Simulation summary

We ran a mean-field microkinetic model on rev-vdW-DF2 (worse than guessing on published processes) on ABC-type thermal ALD of Rh on Rh(111) (A = CpRh(η4-butadiene), B = O2, C = NH3) (doses: 10 Pa for 2 s then 100 Pa for 10 s then 100 Pa for 10 s, with 5 s purges) (remark: this model missed its lab check; the precursor already loosens a ligand as it lands; the model has no sink for the precursor's carbon, so any that stays limits growth; the precursor may go on decomposing, so the real window may end far lower; the film may be impure) and found that its lowest temperature of the ALD window (scanned from 50 to 400 °C) is 175 °C.